Simulation summary

Compound  System  Method  Remark  Result
the reaction HI* → H* + I* on Si-terminated NiSi2(111)  -  optB88-vdW//rev-vdW-DF2  the same calculation in rev-vdW-DF2 missed its lab check  activation barrier from the adsorbed reactant 0.20 eV; energy of the transition state relative to the gas-phase reactant -0.12 eV
amorphous HfO2 with 6.7 OH per nm²  reaction O-H* + Ru(EtCp)(dmpd) → O-Ru(EtCp)* + Hdmpd (Ru(EtCp)(dmpd) = (2,4-dimethylpentadienyl)(ethylcyclopentadienyl)ruthenium), 1.19 nm² cell  r2SCAN+rVV10  this method missed its lab check on barriers; one patch of a glass that a learned potential made  activation barrier (from the adsorbed state) 1.33 eV; transition-state energy (relative to the separated reactants) -0.10 eV